First-principles data

| Crystal | Symmetry | Case | Theory | Remark | Result |
|---|---|---|---|---|---|
| BaBiO2Br | #107 | at the lattice parameters of BaBiO2I | r2SCAN | - | average nearest-neighbor distance 2.574 Å; mean Br-site bond distance (CN = 20) 4.005 Å |
| ordered GeS0.5Te0.5 | #8 | (100) biaxial strain, ε_∥ = +1.5%, ε_⊥ = 0 | PBEsol | - | average nearest-neighbor distance 2.599 Å; shortest Ge–X distance (X in the first shell) 2.492 Å; distance from germanium to the furthest atom in its first coordination sphere 3.173 Å |
| GeSi3O8 | C2/m | on the lattice of SnSi3O8 | r2SCAN | - | average nearest-neighbor distance 1.820 Å; mean Ge-site bond distance (CN = 6) 1.918 Å |
| AgTi4 | I4/mmm | +4.5% shear strain between [100] and [001] | r2SCAN | - | average nearest-neighbor distance 2.812 Å; shortest Ti–X distance (X in the first shell) 2.799 Å; distance from titanium to the furthest atom in its first coordination sphere 2.997 Å |
| IrO2 | P42/mnm | +3% uniaxial strain along [001], other dimensions held | r2SCAN | - | average nearest-neighbor distance 1.972 Å; shortest Ir–X distance (X in the first shell) 1.972 Å; distance from iridium to the furthest atom in its first coordination sphere 2.023 Å |
| Al5P2As2Sb | I-4m2 | on the lattice of Ga5P2As2Sb | r2SCAN | - | average nearest-neighbor distance 2.438 Å; mean Al-site bond distance (CN = 4) 2.459 Å |
| TaWGeSi3 | P4mm | +1.6% biaxial strain in the (100) plane, other dimensions held | r2SCAN | - | average nearest-neighbor distance 2.666 Å; shortest Ta–X distance (X in the first shell) 2.685 Å; distance from tantalum to the furthest atom in its first coordination sphere 2.788 Å |
| SrAgLiGe2 | I-4m2 | on the lattice of SrAgCuGe2 | r2SCAN | - | average nearest-neighbor distance 2.661 Å; mean Li-site bond distance (CN = 4) 2.611 Å |
| In3NAs2 | P3m1 | +2% biaxial strain in the (10-10) plane, other dimensions held | r2SCAN | - | average nearest-neighbor distance 2.423 Å; shortest In–X distance (X in the first shell) 2.181 Å; distance from indium to the furthest atom in its first coordination sphere 2.694 Å |
| ordered RhSn1.5Ge0.5 | #42 | at the lattice parameters of Rh2InSn3 | r2SCAN | - | average nearest-neighbor distance 2.792 Å; mean Ge-site bond distance (CN = 15) 3.230 Å |
| CaAlPO | P63mc | on the lattice of CaAlAsO | r2SCAN | - | average nearest-neighbor distance 2.078 Å; mean P-site bond distance (CN = 3) 2.407 Å |
| CuAu-ordered InGaP2 | P-4m2 | +1% uniaxial strain along [001], other dimensions held | r2SCAN | - | average nearest-neighbor distance 2.433 Å; shortest Ga–X distance (X in the first shell) 2.397 Å; distance from gallium to the furthest atom in its first coordination sphere 2.397 Å |
| NaGaPbO4 | #82 | at the lattice parameters of NaGaGeO4 | HSE06 | - | average nearest-neighbor distance 1.900 Å; mean Pb-site bond distance (CN = 4) 2.025 Å |
| 2H-SnS2 | P-3m1 | +1.5% shear strain between [11-20] and [1-100] | r²SCAN+D3(BJ) | - | average nearest-neighbor distance 2.558 Å; shortest S–X distance (X in the first shell) 2.558 Å; distance from sulfur to the furthest atom in its first coordination sphere 2.580 Å |
| TiNi4Al5 | #123 | at the lattice parameters of CoNi4Al5 | r2SCAN | - | average nearest-neighbor distance 2.449 Å; mean Ti-site bond distance (CN = 8) 2.701 Å |
| IrPS | #198 | uniaxial [001] strain of +3.6%, laterally clamped | HSE06 | - | average nearest-neighbor distance 2.237 Å; shortest P–X distance (X in the first shell) 2.182 Å; distance from phosphorus to the furthest atom in its first coordination sphere 2.389 Å |
| TaMoAu2 | #65 | at the lattice parameters of TaMoIr2 | PBEsol | - | average nearest-neighbor distance 2.765 Å; mean Au-site bond distance (CN = 12) 2.773 Å |
| InGa2BSb3P | #8 | at the lattice parameters of InGa2BAs3P | r2SCAN | - | average nearest-neighbor distance 2.241 Å; average Sb-site bond length (first coordination sphere) 2.432 Å |
| Mo3Cu | #71 | at the lattice parameters of Mo3Ag | r2SCAN | - | average nearest-neighbor distance 2.680 Å; mean Cu-site bond distance (CN = 14) 2.937 Å |
| Sr2AlTaO6 | #12 | - | PBEsol | doubtful: the cell may not be fully relaxed | average nearest-neighbor distance 2.074 Å |
| GaS | #166 | +2.25% [1-100]/[0001] shear strain | r²SCAN+D3(BJ) | - | average nearest-neighbor distance 2.328 Å; shortest S–X distance (X in the first shell) 2.328 Å; distance from sulfur to the furthest atom in its first coordination sphere 2.329 Å |
| In3TeIS | #156 | at the lattice parameters of In3TeSeS | PBEsol | - | average nearest-neighbor distance 2.861 Å; mean I-site bond distance (CN = 6) 3.119 Å |
| KNaZn2P2 | #99 | at the lattice parameters of RbNaZn2P2 | HSE06 | - | average nearest-neighbor distance 2.719 Å; mean K-site bond distance (CN = 9) 3.464 Å |
| TaRu2Sb | #123 | at the lattice parameters of HfRu2Sb | r2SCAN | - | average nearest-neighbor distance 2.793 Å; mean Ta-site bond distance (CN = 14) 2.976 Å |